Computed values

Si2N2O, struck O lattice atom, sinoite-type, a > b > c, coordinated by 2 Si, 200-atom cell, T = 0 K, initial velocity along [-0.15 1 0.99], 64° from a bond vector toward a neighbor, aimed to miss the O atom 3.3 Å ahead by 0.7 Å, one run at a recoil energy of 15.7 eV; RPBE on r²SCAN geometries (remark: not checked against measurements); stored defect energy after relaxation 7.66 eV
zinc-blende GaAs in F-43m, Ga on As's site next to N on As's site, charge -2; r2SCAN meta-GGA; atoms-in-molecules (AIM) charge of one gallium atom 1.1 Å from the defect's center 0.60 e; atoms-in-molecules (AIM) charge of one gallium atom 2.0 Å from the defect's center -0.04 e; mean Bader charge on 2 Ga atoms at 2.8 Å from the defect centre 0.87 e; mean Bader charge on 2 Ga atoms at 3.2 Å from the defect centre 0.43 e; mean Bader charge on 2 As atoms at 3.4 Å from the defect centre -0.68 e; atoms-in-molecules (AIM) charge of one gallium atom 3.8 Å from the defect's center 0.88 e
pristine Rh(111), C atom (in CO; bonded to O, and to 3 Rh of the surface) of reacted Cr(CO)6 (split into C4CrO4 (on Rh) and 2 × CO (on Rh)), surface coverage 1.01 nm⁻²; r²SCAN+rVV10 (remark: other products may be lower); bonded C–O distance 1.18 angstrom; distance from C to the nearest surface Rh atom 2.06 angstrom; maximum C–Rh bond distance to the substrate 2.09 angstrom; z coordinate relative to the highest non-hydrogen atom of the slab without adsorbate 1.4 angstrom
reaction SiN(CH3)2* → N(CH3)2* + Si* on Ru/Si-terminated CsCl-type RuSi(110) precovered with 14.4 Si per nm², slab cell with a surface area of 0.97 nm²; harmonic transition-state theory on optB88-vdW//rev-vdW-DF2 (remark: the same calculation in rev-vdW-DF2 missed its lab check on clean surfaces' barriers; the surface itself rearranges; an adsorbed state may be short-lived); lg(k_rev/s⁻¹) at 300 °C, site-normalised, unit coverages 3.2
monoclinic (P21/c) ZrO2 with Gd on 12.5% of the cation sites and compensating vacancies on 3.12% of the O sites, clamped to the polar phase's (001) plane at +2% biaxial strain, in its own lowest orientation, one quasi-random Zr28Gd4O62 cell; DFT (PBEsol) (remark: not checked against measurements); average low-frequency dielectric constant at constant strain 20.5; clamped out-of-plane static permittivity, with the long and twofold axes both in the film plane 22.9; ⟨ε_∞⟩ 5.13; smallest eigenvalue of the static ε_r tensor at zero strain change 17.9; intermediate principal value of the clamped static dielectric tensor 20.9; highest principal static relative permittivity at constant strain 22.9
monoclinic HfO2 in P21/c, C on O's site next to La on Hf's site, on the O site with 3 Hf neighbours at a mean 2.08 Å, net spin 2 μB at charge +1 and 1 μB at charge 0, in a metastable form at charge 0; HISS + one-dimensional multiphonon theory with HSE06 coupling (remark: it has rearranged away from the named sites; one charge is never the lowest (negative U); other routes probably dominate; such values missed their lab check badly, and real capture can be far faster); σ_n(T = 300 K) for direct multiphonon capture of an electron at a defect of charge +1 1.1e-24 cm²
the gas-phase dissociation SbCl3(PMe3)⁺ (in loosely held pieces) → SbCl3 + PMe3⁺; ωB97M-V//ωB97X-D3(BJ) (remark: not checked against measurements); ΔE_diss(0 K) 0.64 eV
GaN, S dopant on a N site adjacent to the Ga vacancy, charge -1, C1 but nearly Cs symmetry, local vibrational mode: the highest of 4, in a phonon gap; r2SCAN meta-GGA (remark: its lab check passed, but had no case like this); isotopic shift of the harmonic frequency on replacing the defect's ³²S with ³⁴S -3.8 cm^-1
zinc-blende InP in F-43m, Be on In's site next to a vacancy of P, charge 0, Cs symmetry, local vibrational mode: the highest of 9; HSE06 at r²SCAN's lattice; harmonic frequency calculated in the 64-atom host supercell with one k-point 562 cm^-1
amorphous indium gallium zinc oxide with an atomic ratio of In:Ga:Zn = 1:1:4, O atom (bonded to 1 In, 1 Ga and 2 Zn; 3.89 Å from the defect) at interstitial H (charge -1; as a hydroxyl; nearest metals Ga at 2.4 Å, Ga at 2.6 Å, Ga at 2.6 Å, Zn at 2.7 Å and Zn at 2.8 Å); HSE06 on r²SCAN geometries (remark: such values missed their lab check; a learned potential made the glass; it may ionize in a larger cell; metals trap two of the electrons, and in HSE06 such forms are almost never as stable as charge +1; includes a lasting rearrangement of the glass); electric quadrupole coupling constant C_Q of the O-17 nucleus -1.84 MHz
single Ga atom on free-standing monolayer 1H-MoTe2 with one Te of the top layer substituted by O; RPBE on r²SCAN+rVV10 geometries (remark: the same calculation in r2SCAN+rVV10 missed its lab check); E_bind at the most favourable binding site, free-atom reference, positive when bound 1.27 eV; E_TS (through-sheet penetration, free atom = 0) 1.24 eV; energy of the most strongly bound site measured from the adatom state on the pristine sheet -0.51 eV; energy difference between the penetration transition state and an adatom on the pristine sheet, positive if the transition state is higher 2.00 eV
vacuum-separated HfO2 (010) slab containing 6 cation planes and constructed from the non-centrosymmetric orthorhombic structure (space group Pca2_1), polar axis c, 2×1 cell, bare, doped with 1 La for Hf and 1 interstitial H per 53 Å² cell, dopants in the outermost cation layer at the face with the higher vacuum level before doping; r²SCAN on r²SCAN+rVV10 geometries (remark: the same calculation in r2SCAN+rVV10 missed its lab check); dopant segregation energy (mid-film reference, negative when segregation is favored) -2.087 eV per La
N_O in amorphous Ga-Zn oxide (Ga:Zn = 2:1); HSE06 (relaxed in HSE06) (remark: a learned potential made the glass; not checked against measurements, and a related check on crystals missed); spread (1σ) of the +1/-1 defect transition level over sites 0.22 eV; spread (1σ) of the +1/0 defect transition level over sites 0.29 eV; spread (1σ) of the 0/-1 defect transition level over sites 0.38 eV; standard deviation σ of the site-resolved (+1/-1) charge-state transition levels referenced to the valence-band maximum 0.31 eV; standard deviation σ of the site-resolved (+1/0) charge-state transition levels referenced to the valence-band maximum 0.30 eV; standard deviation σ of the site-resolved (0/-1) charge-state transition levels referenced to the valence-band maximum 0.48 eV
rutile TiO2 in P42/mnm, Os on Ti's site, charge 0, spin 1, about D2h symmetry, nucleus: O with 3 Ti at 1.95 to 1.97 Å, 4.08 Å from the atom with the most spin, mean of 8 alike; PBEsol on HSE06 geometries; ¹⁷O hyperfine coupling (A_xx + A_yy + A_zz)/3 -0.19 MHz; uniaxial hyperfine constant b of the oxygen-17 nucleus (A∥ = a + 2b) -0.36 MHz; electric quadrupole interaction constant eQV_zz/h of O-17 1.01 MHz; spin-up minus spin-down electron count in the atom's Voronoi cell 0.004 electrons
hydroxylated bixbyite In2O3(111), with 3.4 bridging OH per nm², N atom (in C8H24N4Ta; bonded to 2 C and Ta, and to In of the surface) of the adsorbed product of the step O-H* + Ta(NMe2)5 → O-Ta(NMe2)4* + HNMe2, coverage 0.56 per nm²; PBEsol ΔSCF on r²SCAN+rVV10 geometries (remark: its lab check passed, but had no case like this; the product may have lower forms); N 1s core-level binding energy (CLBE, from the surface's pre-adsorption vacuum level, aligned to one measured peak) 402.41 eV
IrSi in Pnma, no. 62, free-standing (001) slab, 3.14 nm thick,, atomic layers: 40, termination: Si on Ir (both surfaces), as-cut outer layer spacing: 0.89 Å; RPBE on rescaled r²SCAN geometries; N(E_F) 0.405 states/(eV atom)
reaction Co(tmeda)Cl2* + SiH3* → Co(tmeda)Cl* + SiH3Cl* on Si-terminated CoSi2(111), tmeda: tetramethylethylenediamine; harmonic transition-state theory on rev-vdW-DF2 (remark: this method missed its lab check on barriers; only an estimate, as no saddle converged); log10 of the forward rate constant in site⁻¹ s⁻¹ at 200 °C and unit coverages 7.7; log10 of the forward rate constant in site⁻¹ s⁻¹ at 300 °C and unit coverages 8.4; log10 of the forward rate constant in site⁻¹ s⁻¹ at 400 °C and unit coverages 8.9
single Ti adatom at a close-packed step of fcc Co(100); RPBE; nearest-neighbour distance to Co at the foot of the step 2.42 angstrom; q_Bader at the step foot 1.03 e; absolute Hirshfeld spin magnetic moment at the base of the step 1.15 Bohr magnetons
PtSSe/SnS2 heterobilayer (PtSSe on top, ordered Se-Pt-S from the bottom) at the midpoint between the AbC AbC and AbC BcA stackings, stacking order: bottom → top, anions: uppercase, in-plane lattices: strained to match; r²SCAN+rVV10 (remark: not checked against measurements); total energy referenced to the AbC AbC stacking order 12.87 meV per unit cell; vdW gap d_vdW (atomic plane to atomic plane) 3.222 angstrom; electrostatic potential of the top vacuum region relative to the bottom one -770.8 mV
amorphous In-Zn-O with In:Zn = 1:2, Zn atom (bonded to 4 O and 1 H; to 5 O without the defect; 1.93 Å from the defect) at an O vacancy holding two H (charge 0; as two H on metals; the missing O was bonded to 2 In and 2 Zn; nearest metals In at 2.1 Å, Zn at 2.2 Å, Zn at 2.4 Å, In at 2.8 Å and Zn at 3.0 Å); r2SCAN meta-GGA (remark: not checked against measurements; a learned potential made the glass; includes a lasting rearrangement of the glass; with the core hole its sign may differ); initial-state zinc 1s core-electron binding energy minus its mean value in the film without defects 0.21 eV; initial-state chemical shift of the Zn 1s XPS binding energy from the same atom's defect-free value 0.45 eV
amorphous indium gallium zinc oxide with an atomic ratio of In:Ga:Zn = 2:2:1, In atom (bonded to 5 O; 3.20 Å from the defect) at interstitial H (charge +1; as a hydroxyl; nearest metals In at 2.7 Å, Zn at 2.9 Å, In at 3.0 Å, Zn at 3.0 Å and In at 3.0 Å); HSE06 on r²SCAN geometries (remark: such values missed their lab check, which had only other elements; a learned potential made the glass; includes a lasting rearrangement of the glass); ¹¹⁵In C_Q 188 MHz
clean (001) surface of germanium with 2×1 periodicity, reaction SbH3(g) → SbH2* + H* (dissociative adsorption) at the two atoms of one dimer (bare Ge and bare Ge), in-plane supercell area 2.56 nm²; r²SCAN+rVV10 (remark: not checked against measurements); energy of adsorption before reaction, with negative values for bound states -0.82 eV; E(product) − E(separated reactants) -1.97 eV
hydroxylated monoclinic ZrO2(-111), with 4.5 bridging OH per nm², C atom (bonded to 2 H, C and Si) of intact adsorbed Si(nPr)(OMe)3, coverage 0.75 per nm²; PBEsol ΔSCF on r²SCAN+rVV10 geometries (remark: not checked against measurements; a bond of the surface opens); core-level C 1s binding-energy shift (relative to C bonded to 2 H, C and Si in gaseous Si(nPr)(OMe)3) -0.63 eV
pristine MgO(100), N atom (bonded to 2 C and Si, and to Mg of the surface; one of 2 alike) of intact adsorbed SiH2(NEt2)2, surface coverage 0.57 nm⁻²; r²SCAN ΔSCF on r²SCAN+rVV10 geometries (remark: not checked against measurements); ΔBE(N 1s) relative to N bonded to 2 C and Si in vapor-phase SiH2(NEt2)2 -0.85 eV; initial-state part of the N 1s shift (relative to N bonded to 2 C and Si in gaseous SiH2(NEt2)2) 0.19 eV; final-state (screening) part of the N 1s shift (relative to N bonded to 2 C and Si in gaseous SiH2(NEt2)2) -1.04 eV